{"compound": "NaTaO3 crystallized in a perovskite lattice", "system": "pseudomorphic (111) layer, equibiaxial strain +2%, crystal symmetry P21/c", "method": "PBEsol", "remark": "not checked against measurements", "strain energy relative to the stress-free cell [meV per formula unit]": 33.8, "mean in-plane stress (positive if tensile) [GPa]": 4.9}
{"compound": "Ruddlesden–Popper (RP) compound Sr4Hf3O10", "system": "pseudomorphic (001) layer, equibiaxial strain +2%, crystal symmetry P21/c", "method": "PBEsol", "remark": "not checked against measurements; the Ruddlesden-Popper cell can't hold tilts that may lower it", "strain energy relative to the stress-free cell [meV per formula unit]": 156.8, "mean in-plane stress (positive if tensile) [GPa]": 5.2}
{"compound": "PbTiO3 crystallized in a perovskite lattice", "system": "coherently strained (110) film, biaxial ε∥ = 0%, P1 symmetry", "method": "r²SCAN+rVV10", "remark": "not checked against measurements", "strain energy relative to the stress-free cell [meV per formula unit]": 24.9, "mean in-plane stress (positive if tensile) [GPa]": 2.2}